Simulation summary

Task: estimate the r2SCAN-D4//ωB97X-D3(BJ) result for the formation of SiH3N(CH2)(CH3) and CHF3 from SiH3N(CH3)2 and CF3 via gas-phase abstraction (remark: the same calculation in ωB97M-V missed its lab check on activation energies).
Answer: doublet TS enthalpy relative to isolated reactants (T = 298 K) -3.8 kJ mol⁻¹

Q: What does rev-vdW-DF2 give for outward diffusion of N at the Mo(100) surface (the most weakly bound atom of an adsorbed layer of 5.0 N atoms/nm² (4 per cell), with the others left on the surface, from its most stable site 2.15 to 4.3 Å deep to that up to 2.15 Å deep) (remark: not checked against measurements)?
A: The overall energy barrier without zero-point correction is 2.05 eV, the ZPE correction to E_a is -0.02 eV and the ν_0(300 °C) is 7.2e+12 s⁻¹.

Q: What does r2SCAN give for Pd_Si at the perfect screw dislocation in Si (Fd-3m, No. 227) (Burgers vector 1/2⟨110⟩, line along ⟨110⟩, core structure: glide set, reconstructed with a double period, one defect per 15.4 Å of line)?
A: The distance between palladium and its closest atom in the bulk, charge 0 is 2.34 Å, the net charge on the palladium atom from Löwdin population analysis, for the bulk defect with total charge 0 is 0.38 e and the ΔV_rel (bulk, q = 0) is -2.1 Å³.

Task: estimate the ωB97M-V/SMD//B3LYP-D4 result for the Hf-N bond-breaking reaction in wet etching of an oxidized hafnium nitride surface (modeled as the cluster Hf(OH)3-NH2) by aqueous HF (3 additional explicit water molecules, 1 M etchant, pathway in which the metal first binds the incoming group) (remark: this method missed its lab check; includes the metal's uptake of water; the metal may hold too few waters).
Answer: complexation free energy at 25 °C (reactant complex minus separated reactants) -127.6 kJ mol⁻¹, G(TS1) − G(separated reactants) for Hf–F formation at 25 °C -88.4 kJ mol⁻¹, G(intermediate) − G(separated reactants) at 25 °C (bond intact, new non-aqua ligand on the metal) -167.2 kJ mol⁻¹, ΔG of TS2 vs. separated reactants (Hf–N cleavage, 25 °C) -116.8 kJ mol⁻¹ and G(product complex) − G(separated reactants) at 25 °C -158.9 kJ mol⁻¹

Task: estimate the transition-state theory on r2SCAN+rVV10 result for the reaction Y-O + NH3 → Y-NH2 + H-O of one molecule with one Y-O bond in amorphous Y2Si2O7 (at one 2.39 Å bond picked for a low transition state, with the attacked Y bonded to 8 O, and the leaving O to 1 Si and 2 Y at angles of 92° and 112° to the bond) (remark: not checked against measurements; a learned potential made the glass; other bonds change too; no tunnelling or back reaction).
Answer: log10 prefactor (s⁻¹, incl. ZPE term, 25 °C) 14.9, log10 prefactor (s⁻¹, incl. ZPE term, 400 °C) 13.7 and log10 prefactor (s⁻¹, incl. ZPE term, 900 °C) 13.3

Task: estimate the RPBE//rev-vdW-DF2 result for the surface reaction Ni(cyclo[C(CHCH3)CHCHCHCH])(ads) → Ni(ads) + cyclo[C(CHCH3)CHCHCHCH](ads) on Ni2Al3(10-11) (Al termination) (remark: this method puts whole depositions too far uphill).
Answer: reaction energy with each species adsorbed separately 0.71 eV

Task: estimate the rev-vdW-DF2 result for the reaction CH3F* → CH3* + F* on Si/Ti-terminated Ti5Si3(0001) (remark: not checked against measurements; the program warned about an electronic state).
Answer: reaction energy with each species adsorbed separately -3.89 eV

Q: What does HSE06 ΔSCF on r2SCAN+rVV10 geometries give for a surface Hf atom (bonded to 6 O, and to F of the adsorbate; 1.6 Å below the adsorbate-free surface's top heavy atom) beside reacted HF (split into F (on Hf) and H (on N)) on amino-functionalized (001) facet of monoclinic-phase HfO2, carrying 3.8 NH2 bridges and 3.8 OH bridges per nm² (adsorbed at a surface density of 0.95 × 10¹⁴ per cm²) (remark: its lab check passed, but had no case like this; the surface is metastable, as it has a lower form; its calibration, in a metal, may not carry over; other products may be lower; less sure for a transition metal in a compound)?
A: The binding energy E_b of the hafnium 4f7/2 level with respect to the vacuum level of the surface without adsorbates (calibrated to one measured line) is 21.03 eV.